Calculated properties

HISS predicts that a GaTi3C(100) slab [P4/mbm, No. 127] (11.6-Å-thick slab) (remark: doubtful: it includes the strain energy of another functional's geometry) has a surface energy of 2.46 J/m2.
MS-PBEl predicts that a WHf2Si2(100) slab [P4/mbm, No. 127] (6.6-Å-thick slab) (remark: doubtful: it includes the strain energy of another functional's geometry) has a surface energy of 2.68 J/m2.
DFT-LDA gives the (100) surface of SrNbIr [P4/nmm] (11.3 Å film) (remark: doubtful: it includes the strain energy of another functional's geometry) a surface energy of 1.51 J/m2.
r2SCAN+SOC predicts that an AlAg(100) slab [P4/mmm, No. 123] (12.8-Å-thick slab) (remark: doubtful: it includes the strain energy of another functional's geometry) has a surface energy of 0.99 J/m2.
HISS gives an alpha-OsP4(010) slab (4.7-Å-thick slab) (remark: doubtful: it includes the strain energy of another functional's geometry) a surface energy of 1.82 J/m2.
GGA-PBEsol predicts that an AuAsTe(100) slab [P21/c, No. 14] (12.3-Å-thick slab) has a surface energy of 0.40 J/m2.
GGA-PBEsol predicts that the (10-10) surface of SrNiCu2Ga4 [R-3m] (5.9 Å film) has a surface energy of 1.18 J/m2.
r2SCAN meta-GGA gives the (110) surface of MgZr3Ti2 [P4/mmm] (4.3 Å film) a surface energy of 1.44 J/m2.
r2SCAN meta-GGA gives a CdCaPH(11-20) slab [P63mc, No. 186] (4.2-Å-thick slab) a surface energy of 0.69 J/m2.
SevenNet-l3i5 (machine-learned potential) gives a Mo3Ti4(10-11) slab [R-3m, No. 166] (11.3-Å-thick slab) a surface energy of 1.92 J/m2.
HISS predicts that a RuMg3(100) slab [I4/mmm, No. 139] (10.2-Å-thick slab) (remark: doubtful: it includes the strain energy of another functional's geometry) has a surface energy of 1.04 J/m2.
EAM (force field) predicts that a TaTi(100) slab [Cmmm, No. 65] (4.6-Å-thick slab) has a surface energy of 1.63 J/m2.
HSE06 hybrid DFT predicts that the (101) surface of Ru2CoAl3 [P4/mmm] (13.9 Å film) (remark: doubtful: it includes the strain energy of another functional's geometry) has a surface energy of 2.77 J/m2.
r2SCAN meta-GGA predicts that the (100) surface of Au3AgSn2 [Cmcm] (12.0 Å film) (remark: doubtful: the cells may differ in a second way, such as a distortion that only some of them made, so their differences needn't come from the stated change) has a surface energy of 0.58 J/m2.
PBEsol+SOC gives a L12 PdCo3(111) slab (4.1-Å-thick slab) (remark: doubtful: it includes the strain energy of another functional's geometry) a surface energy of 2.14 J/m2.
HSE06 hybrid DFT predicts that a Sn2Ni3(10-11) slab [R-3m, No. 166] (4.4-Å-thick slab) (remark: doubtful: it includes the strain energy of another functional's geometry) has a surface energy of 1.30 J/m2.
HSE06 hybrid DFT gives a ZnCuPt2(100) slab [I4/mmm, No. 139] (5.9-Å-thick slab) (remark: doubtful: it includes the strain energy of another functional's geometry) a surface energy of 1.80 J/m2.
r2SCAN meta-GGA predicts that a BiHf4AsP2(11-20) slab [P-6m2, No. 187] (7.5-Å-thick slab) has a surface energy of 1.62 J/m2.
GGA-PBEsol predicts that an O3-type TiNaS2(11-20) slab (13.9-Å-thick slab) has a surface energy of 0.64 J/m2.
GGA-PBEsol predicts that a Sn2Cu2La3(100) slab [Immm, No. 71] (4.4-Å-thick slab) has a surface energy of 1.06 J/m2.
BEEF-vdW predicts that a PdRb2F6(111) slab [Fm-3m, No. 225] (9.9-Å-thick slab) (remark: doubtful: it includes the strain energy of another functional's geometry) has a surface energy of 0.17 J/m2.
PET-OMat-S+D3(BJ) (machine-learned potential) predicts that a ZnSe(11-20) slab [R3m, No. 160] (6.0-Å-thick slab) has a surface energy of 0.53 J/m2. When ZnSe (F-43m) is measured, the surface energy is 0.6 J/m² ((110) face, fracture energy, fracture experiments).
HSE06 hybrid DFT gives an Ag2MgGeTe4(100) slab [I-42m, No. 121] (6.3-Å-thick slab) a surface energy of 0.15 J/m2.
GGA-PBEsol gives the (001) surface of LiMnF4 [P21/c] (13.1 Å film) a surface energy of 0.31 J/m2.